Calculated properties

Formula	Space group	System	Theory	Electron work function [eV]
BaIn4Ge2	P42/mnm	(001) surface, 11.2 Å film	optB88-vdW	3.62
Sc$_2$TiRu$_3$Si$_3$	Amm2, No. 38	(010) surface plane, film thickness 5.8 Å	vdW-DF3-opt2	4.08
Ca$_2$PtAu	P4/mmm, No. 123	(110) surface plane, film thickness 12.4 Å	DFT (LDA)	3.24
Zr$_3$Au$_2$In	P4/mmm, No. 123	(110) surface plane, film thickness 8.7 Å	hybrid DFT (HSE06)	3.88